- amorphous 2:1:3 indium-gallium-zinc oxide, O atom (bonded to 4 Zn; 3.19 Å from the defect) at an O vacancy holding one H (charge -1; as H on metal; the missing O was bonded to 1 In and 3 Zn; nearest metals Zn at 2.0 Å, Zn at 2.2 Å, In at 2.2 Å, Zn at 2.4 Å and Zn at 3.2 Å): HSE06 on r²SCAN geometries (remark: such values missed their lab check; a learned potential made the glass; it may ionize in a larger cell; metals trap two of the electrons, and in HSE06 such forms are almost never as stable as charge +1) ¹⁷O quadrupole coupling C_Q (eQV_zz/h) -1.82 MHz
- a-In-Ga-O (cation ratio In:Ga = 1:2), O atom (bonded to 3 Ga; 2.69 Å from the defect) at an O vacancy holding one H (charge +1; as H on metal; the missing O was bonded to 2 Ga; nearest metals Ga at 1.8 Å, Ga at 2.0 Å, Ga at 2.7 Å, In at 3.3 Å and In at 3.6 Å): HSE06 on r²SCAN geometries (remark: such values missed their lab check; a learned potential made the glass) ¹⁷O quadrupole coupling C_Q (eQV_zz/h) 6.04 MHz
- amorphous 2:3:1 indium-gallium-zinc oxide, O atom (neighbours Ga at 1.82 Å (which has 4 O), Ga at 1.86 Å (4 O), In at 2.19 Å (5 O); 3.24 Å from the defect) at an O vacancy holding one H (charge -1; as H on metal; the missing O was bonded to 1 In, 1 Ga and 2 Zn; nearest metals Zn at 1.8 Å, Zn at 1.9 Å, Ga at 2.1 Å, In at 2.4 Å and In at 3.4 Å): r2SCAN meta-GGA (remark: such values missed their lab check; a learned potential made the glass; metals trap two of the electrons, and in HSE06 such forms are almost never as stable as charge +1) ¹⁷O quadrupole coupling C_Q (eQV_zz/h) 4.59 MHz, EFG tensor asymmetry 0.64
- a-In-Ga-O (cation ratio In:Ga = 2:1), O atom (bonded to 2 In and 1 Ga; 3.35 Å from the defect) at two interstitial H from a split H2 (charge 0; as one H on metal and a hydroxyl; the metals nearest to either H are In at 1.8 Å, Ga at 2.6 Å, In at 2.7 Å, In at 2.7 Å and In at 2.8 Å): HSE06 on r²SCAN geometries (remark: such values missed their lab check; a learned potential made the glass) ¹⁷O quadrupole coupling C_Q (eQV_zz/h) 3.68 MHz
- a-Ga-Zn-O (cation ratio Ga:Zn = 1:1), O atom (bonded to 1 Ga and 3 Zn; 3.00 Å from the defect) at an O vacancy holding one H (charge -1; as H on metal; the missing O was bonded to 2 Ga and 1 Zn; nearest metals Zn at 1.7 Å, Ga at 1.7 Å, Ga at 2.1 Å, Zn at 3.4 Å and Ga at 3.5 Å): LAK on r²SCAN geometries (remark: such values missed their lab check; a learned potential made the glass; metals trap two of the electrons) ¹⁷O quadrupole coupling C_Q (eQV_zz/h) 2.72 MHz
- amorphous 1:1:2 indium-gallium-zinc oxide, O atom (bonded to 1 In and 3 Zn; 3.29 Å from the defect) at an O vacancy holding one H (charge +1; as H on metal; the missing O was bonded to 2 In and 2 Zn; nearest metals Zn at 1.7 Å, In at 2.2 Å, In at 2.5 Å, Zn at 2.7 Å and Ga at 3.2 Å): HSE06 on r²SCAN geometries (remark: such values missed their lab check; a learned potential made the glass) ¹⁷O quadrupole coupling C_Q (eQV_zz/h) 2.95 MHz
- amorphous 3:1:2 indium-gallium-zinc oxide, O atom (bonded to 2 In and 2 Zn; 3.89 Å from the defect) at interstitial H (charge -1; as H on metal; nearest metals Zn at 1.6 Å, Zn at 1.8 Å, Zn at 3.0 Å, Zn at 3.6 Å and Ga at 3.7 Å): LAK on r²SCAN geometries (remark: such values missed their lab check; a learned potential made the glass; usually not the lowest form at this charge; includes a lasting rearrangement of the glass; the sign means little, as η is near 1) ¹⁷O quadrupole coupling C_Q (eQV_zz/h) -1.65 MHz
- amorphous 2:1:2 indium-gallium-zinc oxide, O atom (bonded to 2 Ga and 1 Zn at 1.83 to 2.00 Å), pristine structure from quench run 6: HSE06 on r²SCAN geometries (remark: such values missed their lab check; a learned potential made the glass) ¹⁷O quadrupole coupling C_Q (eQV_zz/h) 4.99 MHz
- amorphous In-Zn oxide (In:Zn = 1:3), O atom (bonded to 2 In and 2 Zn; 2.89 Å from the defect) at an O vacancy holding two H (charge 0; as two H on metals; the missing O was bonded to 3 In and 1 Zn; nearest metals In at 1.7 Å, Zn at 2.3 Å, In at 2.4 Å, In at 2.7 Å and In at 3.6 Å): HSE06 on r²SCAN geometries (remark: such values missed their lab check; a learned potential made the glass) ¹⁷O quadrupole coupling C_Q (eQV_zz/h) 2.72 MHz
- amorphous 1:3:2 indium-gallium-zinc oxide, O atom (bonded to 2 Ga and 1 Zn; to 1 In, 2 Ga and 1 Zn without the defect; 3.48 Å from the defect) at an O vacancy (charge 0; the missing O was bonded to 2 In, 1 Ga and 1 Zn; nearest metals In at 1.8 Å, Zn at 1.9 Å, In at 2.3 Å, Zn at 3.2 Å and Ga at 3.2 Å): LAK on r²SCAN geometries (remark: such values missed their lab check; a learned potential made the glass; includes a lasting rearrangement of the glass) ¹⁷O quadrupole coupling C_Q (eQV_zz/h) 3.75 MHz
- a-In-Ga-O (cation ratio In:Ga = 1:5), O atom (bonded to 3 Ga at 1.87 to 1.97 Å), pristine structure from quench run 7: HSE06 on r²SCAN geometries (remark: such values missed their lab check; a learned potential made the glass) ¹⁷O quadrupole coupling C_Q (eQV_zz/h) 4.65 MHz
- amorphous 3:2:1 indium-gallium-zinc oxide, O atom (bonded to 2 In and 2 Zn at 1.93 to 2.29 Å) (the higher in coupling of 2 such), pristine structure from quench run 7: HSE06 on r²SCAN geometries (remark: such values missed their lab check; a learned potential made the glass) ¹⁷O quadrupole coupling C_Q (eQV_zz/h) 2.41 MHz